We ran r2SCAN+rVV10 on a full inhibitor layer of bis(dimethylamino)dimethylsilane (bound by SiMe2(NMe2)2 + H* → SiC4H12N* + C2H7N) on amorphous MoO3 with 4.1 OH per nm² (a model of molybdenum's native oxide) (1.46 nm² cell, 2.0 molecules per nm²) (remark: one patch of a glass that a learned potential made; this layer may not form) and found that its mean silicon-oxygen bond length to the surface is 1.69 Å, its mean Q_Bader of a molecule's largest adsorbed fragment is 0.94 e and its inhibitor-induced change in the dipole moment of the cell, relative to the uninhibited surface, positive if its positive end points away from the surface is 1.09 e Å.